formula, case, functional, remark, result
non-crystalline InGaZnO4, "Zn atom (with a share of the trapped electrons; neighbours O at 1.97, 2.02 and 2.07 Å; nearest metal Zn at 2.38 Å; 2.65 Å from the defect) at interstitial H (charge -1; as a hydroxyl; nearest metals Zn at 2.5 Å, Ga at 2.7 Å, Zn at 2.7 Å, In at 2.8 Å and Zn at 2.8 Å)", LAK ΔSCF on r2SCAN geometries, "not checked against measurements; a learned potential made the glass; metals trap two of the electrons, and in HSE06 such forms are almost never as stable as charge +1; includes a lasting rearrangement of the glass; without the cell's charged background, about 0.2 eV higher per unit of positive charge", core-level Zn 2p binding-energy shift (relative to its element's mean in the defect-free film) 0.15 eV
"anatase-type TiO2 with 2 substitutional W and 1 vacancy, all on the Ti sublattice, per 8-formula-unit cell", "most favorable arrangement found, P2 symmetry, no external stress, a ≤ b in the ideal anatase frame", DFT (LDA), not checked against measurements, lattice constant a 3.790 Å; lattice constant b 3.790 Å; lattice constant c 9.273 Å; volume per formula unit 33.29 Å³; largest deviation of a cell angle from 90° 0.8 degrees
AlClI3* → AlClI2* + I* on Al/Ni-terminated NiAl(110), -, harmonic transition-state theory on optB88-vdW//rev-vdW-DF2, the same calculation in rev-vdW-DF2 missed its lab check on barriers; a pose with a barely broken bond is lower; the saddle has no imaginary mode on a rigid slab, "log10 of the backward rate constant in s⁻¹ (300 °C, per site at unit coverages) 11.2"
W(OH)⁺(g) → W(g) + OH⁺(g), -, ωB97M-V//ωB97X-D3(BJ), "not checked against measurements; includes a large, rough spin-orbit shift; a ground state's spin is unsure", dissociation energy at 0 K 10.13 eV
interfacial Ag in the Cu(111)/two-layer graphene coincidence supercell, "1 solute atom/0.66 nm², supercell matching 12:13 surface cells, rotation θ = 16.1°, ε(graphene) = -1.5%, -1.5%", rev-vdW-DF2, "not checked against measurements; an idealized interface, with no sites tried inside the graphene", segregation energy from a substitutional site in bulk Cu (negative if bound) (most stable site) -0.46 eV
cubic diamond (carbon), "interstitial Br diffusion, path: the lowest for long-range travel, charge -1", DFT-r2SCAN, depends on the cell's size, migration barrier 5.94 eV
"Sc-doped m-HfO2 (P21/c), 6.25 cat% Sc, with 1.56% compensating O vacancies", "lattice-matched to the polar phase's (111) plane under +3% biaxial strain, own minimum-energy orientation, cation disorder from a single Hf30Sc2O63 SQS", DFT-PBEsol, not checked against measurements, calculated band gap (counting any defect levels) 3.8 eV
indium phosphide, Sn_P defect, r2SCAN+rVV10, this charge state isn't settled, "distance from the Sn atom to its nearest neighbour, In (charge +1) 2.70 Å; displacement of the Sn atom from the lattice site (charge +1) 0.03 Å"
gas-phase reaction SiMe3Br → SiMe2Br + Me, -, a collision-limit estimate on ωB97M-V//PBE0-D3(BJ), not checked against measurements, log10 of an upper bound on the high-pressure rate constant in s⁻¹ (200 °C) -24.4; log10 of an upper bound on the high-pressure rate constant in s⁻¹ (300 °C) -16.8; log10 of an upper bound on the high-pressure rate constant in s⁻¹ (400 °C) -11.5
clean Ru(0001), "AlCl3 adsorbed on a full inhibitor layer of aniline (bound by aniline → C6H6N* + ½ H2; 1.9 per nm²), A = 1.57 nm² per cell", transition-state theory on r2SCAN+rVV10, not checked against measurements; with estimated vibrations, Arrhenius activation energy of molecular desorption (250 °C) 2.66 eV; log10 of the prefactor of molecular desorption in s⁻¹ (250 °C) 17.1; log10 of the rate constant of molecular desorption in s⁻¹ (150 °C) -14.6; log10 of the rate constant of molecular desorption in s⁻¹ (250 °C) -8.5; log10 of the rate constant of molecular desorption in s⁻¹ (350 °C) -4.4
tetragonal (P42/nmc) HfO2 co-doped with 6.25 at.% La and 6.25 at.% Ta (cation basis), "zero stress, one Hf28La2Ta2O64 special quasirandom structure (SQS)", DFT-PBEsol, "not checked against measurements; the tetragonal cell is distorted, and is tetragonal only on average", shortest edge of the pseudocubic cell 5.100 Å; middle edge of the pseudocubic cell 5.105 Å; longest edge of the pseudocubic cell 5.184 Å
extra Ti atom on the Se side of free-standing Janus monolayer MoSSe in the 2H phase, -, rev-vdW-DF2, the same atoms are lower as another defect; such values missed their lab check, transition level above valence band (+1/0) 0.75 eV; transition level below conduction band (+1/0) 0.86 eV; transition level relative to the vacuum level (+1/0) -5.11 eV; transition level above valence band (0/-1) 1.64 eV; transition level below conduction band (0/-1) -0.03 eV; transition level relative to the vacuum level (0/-1) -4.22 eV
"Be-doped InAs (F-43m, 5.6×10²⁰ cm⁻³, 3.12% of In sites substituted)", "ordered doping with neutral centers, lattice parameters constrained to undoped r2SCAN+rVV10 values, excluding spin-orbit coupling", TASK on r2SCAN geometries, not checked against measurements, "band velocity relative to the undoped band's (corrected for the array's band folding, at the Fermi surface) 0.97; spectral weight kept by the unfolded band (at the Fermi surface) 98 %; share of the band on Be (at the Fermi surface) 0.3 %; share of the band on the replaced atom before doping (at the Fermi surface) 0.8 %"
Al(C2H5)2* + RhF6* → Al(C2H5)2F* + RhF5* step on the (110) surface of RhAl with mixed Al/Rh termination, -, r2SCAN+rVV10//rev-vdW-DF2, "the same calculation in rev-vdW-DF2 missed its lab check; only an estimate, as no saddle converged; the top lies below the separated reactants or products", activation barrier from the separately adsorbed reactants -1.04 eV
cleavage of free CBr2⁺ into CBr and Br with the charge retained on the Br fragment, -, ωB97M-V//ωB97X-D3(BJ), not checked against measurements, dissociation energy at 0 K 5.54 eV
magnesium oxide, "O_i defect, lowest-energy configuration for each charge state", DFT-HSE06, the supercell may bias an open shell's anisotropy; not checked against measurements, "change in formation energy at a hydrostatic volume change of -1.5% (charge +1, Fermi level at the valence band top) 213 meV; change in formation energy at a hydrostatic volume change of +1.5% (charge +1, Fermi level at the valence band top) -206 meV; change in formation energy at -2% biaxial strain in the (001) plane in the most favourable orientation (charge +1, Fermi level at the valence band top) 412 meV; change in formation energy at +2% biaxial strain in the (001) plane in the most favourable orientation (charge +1, Fermi level at the valence band top) -394 meV; change in formation energy at -1% strain under uniaxial stress along [110] in the most favourable orientation (charge +1, Fermi level at the valence band top) 91 meV; change in formation energy at +1% strain under uniaxial stress along [110] in the most favourable orientation (charge +1, Fermi level at the valence band top) -72 meV"